First-principles data

optB88-vdW//rev-vdW-DF2 predicts that the reaction Ru(Me-amd)2(CO)2* → Ru(Me-amd)2(CO)* + CO* on Ru(10-15) precovered with 5.9 CO per nm² (1.69 nm² cell, Me-amd: N,N'-dimethylacetamidinate) (remark: the same calculation in rev-vdW-DF2 missed its lab check on clean surfaces' barriers; the saddle has no imaginary mode on a rigid slab; any barrier to entering the layer is left out) has an energy of the transition state relative to the gas-phase reactant of -4.52 eV.
binary-encounter-Bethe (BEB) theory on G0W0 levels//ωB97X-D3(BJ) gives gaseous In(iPr)2 (name: diisopropylindium) (remark: this method missed its lab check) a peak total electron-impact ionization cross section of 23.7 Å².
RPBE ΔSCF on r2SCAN+rVV10 geometries predicts that an N atom (in C4H12NSi; bonded to 2 C and Si, and to Ta of the surface) of reacted SiMe3(NMe2) (split into C4H12NSi (on Ta), CH2 (on Ta) and H (on Ta)) on bare θ-TaN(0001), ending in Ta (surface coverage 1.12 nm⁻²) (remark: not checked against measurements; the surface is metastable, as it has a lower form; other products may be lower) has a core-level N 1s binding-energy shift (relative to N bonded to 2 C and Si in gaseous SiMe3(NMe2), after adding the adsorbate-free surface's work function) of 0.29 eV.
RPBE//rev-vdW-DF2 gives the reaction WO2Cl2* + Si(CH3)3* → WO2Cl* + SiCl(CH3)3* on W(110) (remark: a pose with a barely broken bond is lower; an earlier saddle may be higher) an activation barrier from the separately adsorbed reactants of 1.44 eV.
r²SCAN gives a C_La center in rhombohedral AlLaO3 (R-3c) a distance from the C atom to its nearest neighbour, O (charge -3) of 1.63 Å and a displacement of the C atom from the lattice site (charge -3) of 1.28 Å.
collision-limit rate theory on PW6B95-D3(BJ)//ωB97X-D3(BJ) gives the bimolecular gas-phase exchange NiHCl + AlH3 → NiH2 + AlH2Cl (remark: not checked against measurements; no saddle was found, and the real rate may be far lower; a ground state's spin is unsure; the pair may be trapped as a complex) a log10 of an upper bound on the rate constant in cm³ molecule⁻¹ s⁻¹ (100 °C, high-pressure limit) of -9.3, a log10 of an upper bound on the rate constant in cm³ molecule⁻¹ s⁻¹ (200 °C, high-pressure limit) of -9.3, a log10 of an upper bound on the rate constant in cm³ molecule⁻¹ s⁻¹ (300 °C, high-pressure limit) of -9.3 and a log10 of an upper bound on the rate constant in cm³ molecule⁻¹ s⁻¹ (400 °C, high-pressure limit) of -9.2.
r2SCAN ΔSCF on r2SCAN+rVV10 geometries predicts that a C atom (in C9H24HfN3; bonded to 2 H, N and C; one of 3 alike) of the adsorbed product of the step O-H* + Hf(NEtMe)4 → O-Hf(NEtMe)3* + HNEtMe on hydroxyl-terminated hexagonal La2O3(0001) with a surface OH density of 10.0 nm⁻² (surface coverage 0.83 nm⁻²) (remark: not checked against measurements; one of several forms of this termination; the surface is metastable, as it has a lower form; the product may have lower forms) has an initial-state part of the C 1s shift (relative to C bonded to 2 H, N and C in gaseous Hf(NEtMe)4) of -0.46 eV.
transition-state theory on rev-vdW-DF2//r2SCAN+rVV10 gives the reaction O-H* + Si2Cl6 → O-Si(SiCl3)Cl2* + HCl (first ligand exchange; SiCl3 = trichlorosilyl) on AlN(10-10), with one OH on each top Al and one H on each top N (0.93 nm² cell) (remark: r2SCAN+rVV10 missed its lab check on barriers; a barrierless path may exist; a lower path may exist) a log10 of the rate of crossing the barrier in s⁻¹ (from the gas at 1 Torr, per free site, 100 °C) of 0.3, a log10 of the rate of crossing the barrier in s⁻¹ (from the gas at 1 Torr, per free site, 200 °C) of 0.1, a log10 of the rate of crossing the barrier in s⁻¹ (from the gas at 1 Torr, per free site, 300 °C) of 0.0, a log10 of the rate of crossing the barrier in s⁻¹ (from the gas at 1 Torr, per free site, 400 °C) of -0.1, a log10 of the rate constant of crossing the barrier in s⁻¹ (from the adsorbed state, 100 °C) of 6.8 and a log10 of the rate constant of crossing the barrier in s⁻¹ (from the adsorbed state, 200 °C) of 7.8.
LAK on r2SCAN geometries predicts that InSb (F-43m) with Te on 3.12% of the Sb sites (4.5×10²⁰ cm⁻³) (periodic array of neutral dopants, at the undoped r2SCAN+rVV10 lattice, no spin-orbit coupling) (remark: not checked against measurements) has a number of free electrons per dopant of 1.
rev-vdW-DF2 gives the reaction Co(CH3CH(CH2)NC(CH3)NCH(CH3)CH3)* → Co* + CH3CH(CH2)NC(CH3)NCH(CH3)CH3* on Co/Si-terminated CoSi(100) precovered with 15.4 Si per nm² (1.56 nm² surface supercell) (remark: this method missed its lab check on clean surfaces' barriers; the surface itself rearranges; the layer rearranges into a lower form than its reference; an adsorbed state may be short-lived; the layer is metastable) a reverse activation barrier from the separately adsorbed products of 1.56 eV.
ωB97M-V//ωB97X-D3(BJ) gives the gas-phase ligand exchange Ir(hfac)(CO)2 + SiH3N(CH3)2 → Ir(N(CH3)2)(CO)2 + SiH3OC(CF3)(CHC(CF3)(O)) (hfac: hexafluoroacetylacetonate) (remark: not checked against measurements; the saddle lies below the separated products; a far lower saddle may exist) an activation enthalpy at 298 K (from separated reactants, singlet path) of 43.0 kJ/mol.
r2SCAN ΔSCF on HSE06 geometries predicts that a Si atom (bonded to 3 N at 1.73 to 1.77 Å and 1 Si at 2.63 Å; 1.3 Å from the defect's centre; 3.3 Å into the amorphous Si3N4 from the interface at the N face (000-1) of GaN) at an N vacancy (charge -1; 4.0 Å into the amorphous Si3N4 from the interface at the N face (000-1) of GaN) in a stack of GaN/Si3N4 heterostructure formed on the polar surfaces of GaN (remark: atoms' shifts narrowly missed their lab check; one small model of the interface; a bond of the stack has broken; the frozen core made Si's shifts 12% too large in test molecules) has a core-level Si 2p binding-energy shift (relative to the same atom without the defect) of -0.66 eV.
binary-encounter-Bethe (BEB) theory on G0W0 levels//ωB97X-D3(BJ) predicts that gaseous P(SH) (name: (sulfanyl)phosphorus) (remark: not checked against measurements; a ground state's spin is unsure) has an electron-impact ionization rate coefficient (Maxwellian electrons, kT = 2 eV) of 4.4e-16 m³/s, an electron-impact ionization rate coefficient (Maxwellian electrons, kT = 3 eV) of 3e-15 m³/s, an electron-impact ionization rate coefficient (Maxwellian electrons, kT = 5 eV) of 1.6e-14 m³/s and an electron-impact ionization rate coefficient (Maxwellian electrons, kT = 10 eV) of 7.2e-14 m³/s.
r2SCAN molecular dynamics predicts that a knocked-on antimony atom in cubic GaSb (F-43m) (struck atom bonded to 4 Ga, 144 atoms per cell, 0 K, momentum transfer along [0.32 -0.48 1], 26° off the direction to a bonded atom, Ga lying 2.4 Å downrange at a lateral offset of 1.2 Å) has a farthest excursion of the struck atom (after a recoil of 6.91 eV) of 1.35 Å, a farthest excursion of the struck atom (after a recoil of 8.29 eV) of 1.58 Å, a farthest excursion of the struck atom (after a recoil of 9.95 eV) of 1.91 Å, a farthest excursion of the struck atom (after a recoil of 10.9 eV) of 2.16 Å and a farthest excursion of the struck atom (after a recoil of 11.9 eV) of 2.50 Å.
binary-encounter-Bethe (BEB) theory on Hartree-Fock orbitals with an ωB97M-V threshold gives gaseous Sb(OH)3 (name: trihydroxoantimony) (remark: this method missed its lab check) a peak total electron-impact ionization cross section of 8.74 Å².
ωB97M-V/SMD//B3LYP-D4 gives the aqueous cleavage of the Zr-N bond of ZrF3-NH2 (a cluster model of the oxidised surface of a nitride of Zr) by HF (3 further explicit waters, etchant at 1 mol/L, a path on which the metal first binds the new group) (remark: this method missed its lab check; the change with temperature is unreliable; the metal has fewer neighbors than in many solids, so may react far more easily than its film; the metal may hold too few waters; ωB97M-V's barriers on metals are below measured ones) a Gibbs energy barrier at 80 °C (largest rise from the reactants or any minimum reached first) of 42.5 kJ/mol and a log10 of the Eyring rate per bond in s⁻¹ (80 °C, 1 mol/L of etchant) of 6.6.